Hf2SSeTe2 (space group P3m1) was studied in rVV10, where its lowest optical phonon at the zone centre (negative if imaginary) equals 13.86 cm⁻¹.
half-Heusler TiRhSb (space group F$\bar{4}$3m) was studied in r²SCAN, where its longitudinal speed of sound in a polycrystal equals 5.471 km/s, its transverse speed of sound in a polycrystal equals 2.794 km/s and its elastic Debye temperature equals 349.3 K.
PbS$_2$ (space group R$\bar{3}$m) was studied in DFT-LDA, where its density of states within about 0.2 eV of the Fermi level equals 0.519 states/eV per atom.
Cu$_2$Ga$_3$ (space group P$\bar{3}$m1) (+2.25% uniaxial deformation along [0001]) was studied in LDA (VWN), where its density of states within about 0.2 eV of the Fermi level equals 0.360 states/eV per atom.
BiAuOSe (space group Cmme) was studied in r²SCAN+SOC, where its density of states within about 0.2 eV of the Fermi level equals 0.028 states/eV per atom.
Within r²SCAN+SOC, Ti$_4$SnPN$_2$ (space group P$\bar{6}$m2) is found to have a density of states within about 0.2 eV of the Fermi level of 0.528 states/eV per atom.
Within RPA@r²SCAN, LiIrSe2 (space group #166) is found to have a formation energy of -0.7 eV/atom.
GaAl$_3$As$_2$P$_2$ (space group P3m1) was studied in DFT-LDA, where its theoretical band gap equals 1.3 eV.